DFT results

According to LAK on r2SCAN geometries, an O atom (bonded to 4 In; 3.80 Å from the defect) at interstitial H (charge +1; as a hydroxyl; nearest metals Zn at 2.4 Å, In at 2.7 Å, In at 2.8 Å, In at 3.0 Å and In at 3.5 Å) in non-crystalline In-Zn oxide of metal composition In:Zn = 5:1 (remark: such values missed their lab check; a learned potential made the glass) has a ¹⁷O quadrupole coupling constant (C_Q) of 2.50 MHz.

At the HSE06 on r2SCAN geometries level, an O atom (bonded to 2 In and 2 Zn; 3.13 Å from the defect) (the higher in coupling of 2 such) at an O vacancy holding one H (charge +1; as H on metal; the missing O was bonded to 1 In and 3 Zn; nearest metals Zn at 1.8 Å, Zn at 2.0 Å, In at 2.4 Å, Zn at 2.5 Å and Zn at 3.0 Å) in non-crystalline In-Zn oxide of metal composition In:Zn = 1:3 (remark: such values missed their lab check; a learned potential made the glass) shows a ¹⁷O quadrupole coupling constant (C_Q) of 1.62 MHz.

At the HSE06 on r2SCAN geometries level, an O atom (bonded to 3 Ga; 2.62 Å from the defect) at interstitial H (charge +1; as a hydroxyl; nearest metals Ga at 2.4 Å, Ga at 2.4 Å, Ga at 2.7 Å, In at 3.1 Å and Ga at 3.1 Å) in amorphous In-Ga-Zn oxide (In:Ga:Zn = 1:4:1) (remark: such values missed their lab check; a learned potential made the glass) shows a ¹⁷O quadrupole coupling constant (C_Q) of 4.71 MHz.

According to HSE06 on r2SCAN geometries, an O atom (bonded to 4 Zn; 3.86 Å from the defect) at an O vacancy (charge 0; the missing O was bonded to 4 Zn; nearest metals Zn at 1.5 Å, Zn at 1.8 Å, Zn at 1.9 Å, Zn at 2.5 Å and Zn at 3.3 Å) in non-crystalline Ga-Zn oxide of metal composition Ga:Zn = 1:5 (remark: such values missed their lab check; a learned potential made the glass) has a ¹⁷O quadrupole coupling constant (C_Q) of 2.33 MHz.

According to LAK on r2SCAN geometries, an O atom (bonded to 3 Ga; 3.08 Å from the defect) at an O vacancy (charge 0; the missing O was bonded to 1 In and 2 Ga; nearest metals In at 1.4 Å, Ga at 1.5 Å, Ga at 2.5 Å, In at 3.4 Å and Ga at 3.6 Å) in non-crystalline In-Ga oxide of metal composition In:Ga = 1:5 (remark: such values missed their lab check; a learned potential made the glass) has a ¹⁷O quadrupole coupling constant (C_Q) of 5.65 MHz.

At the HSE06 on r2SCAN geometries level, an O atom (bonded to 1 In, 1 Ga and 1 Zn; 2.88 Å from the defect) at an O vacancy holding one H (charge -1; as H on metal; the missing O was bonded to 1 In, 2 Ga and 1 Zn; nearest metals Ga at 1.6 Å, Ga at 1.8 Å, Zn at 2.5 Å, In at 2.8 Å and Ga at 3.3 Å) in amorphous oxide with a metal composition of In:Ga:Zn = 2:3:1 (remark: such values missed their lab check; a learned potential made the glass; metals trap two of the electrons, and in HSE06 such forms are almost never as stable as charge +1) shows a ¹⁷O quadrupole coupling constant (C_Q) of -5.48 MHz.

At the HSE06 on r2SCAN geometries level, an O atom (bonded to 2 Ga and 1 Zn; 2.89 Å from the defect) at interstitial H (charge +1; as a hydroxyl; nearest metals Ga at 2.5 Å, Zn at 2.6 Å, Ga at 3.2 Å, Zn at 3.3 Å and Ga at 3.3 Å) in amorphous Ga-Zn oxide (Ga:Zn = 2:1) (remark: such values missed their lab check; a learned potential made the glass; includes a lasting rearrangement of the glass; the sign means little, as η is near 1) shows a ¹⁷O quadrupole coupling constant (C_Q) of 5.01 MHz.

According to LAK on r2SCAN geometries, an O atom (bonded to 1 Ga and 3 Zn; 2.93 Å from the defect) at an O vacancy (charge +2; the missing O was bonded to 2 Ga and 2 Zn; nearest metals Zn at 2.1 Å, Ga at 2.2 Å, Ga at 2.5 Å, Zn at 2.6 Å and Zn at 3.1 Å) in non-crystalline Ga-Zn oxide of metal composition Ga:Zn = 1:2 (remark: such values missed their lab check; a learned potential made the glass; includes a lasting rearrangement of the glass) has a ¹⁷O quadrupole coupling constant (C_Q) of -2.72 MHz.

At the HSE06 on r2SCAN geometries level, an O atom (bonded to 2 In and 1 Ga; to 3 In and 1 Ga without the defect; 2.47 Å from the defect) at interstitial H (charge -1; as a hydroxyl; nearest metals Ga at 2.3 Å, In at 2.4 Å, In at 2.5 Å, In at 2.7 Å and In at 2.8 Å) in non-crystalline In-Ga oxide of metal composition In:Ga = 2:1 (remark: such values missed their lab check; a learned potential made the glass; it may ionize in a larger cell; metals trap two of the electrons, and in HSE06 such forms are almost never as stable as charge +1) shows a ¹⁷O quadrupole coupling constant (C_Q) of 3.69 MHz.

According to LAK on r2SCAN geometries, an O atom (bonded to 3 In; 2.67 Å from the defect) at interstitial H (charge -1; as H on metal; nearest metals In at 1.8 Å, In at 1.9 Å, Zn at 2.9 Å, In at 3.0 Å and In at 3.2 Å) in non-crystalline In-Zn oxide of metal composition In:Zn = 2:1 (remark: such values missed their lab check; a learned potential made the glass; usually not the lowest form at this charge) has a ¹⁷O quadrupole coupling constant (C_Q) of 4.18 MHz.

According to HSE06 on r2SCAN geometries, an O atom (bonded to 3 In; 2.54 Å from the defect) at interstitial H (charge -1; as H on metal; nearest metals In at 1.9 Å, In at 2.2 Å, In at 2.7 Å, In at 2.8 Å and Ga at 2.9 Å) in amorphous oxide with a metal composition of In:Ga:Zn = 3:2:1 (remark: such values missed their lab check; a learned potential made the glass; usually not the lowest form at this charge) has a ¹⁷O quadrupole coupling constant (C_Q) of 4.68 MHz.

At the r2SCAN with semicore states level, an O atom (bonded to 1 Ga and 3 Zn at 1.87 to 2.08 Å) in non-crystalline Ga-Zn oxide of metal composition Ga:Zn = 1:1 (defect-free, quenched sample 8) (remark: such values missed their lab check; a learned potential made the glass) shows a ¹⁷O quadrupole coupling constant (C_Q) of -1.91 MHz.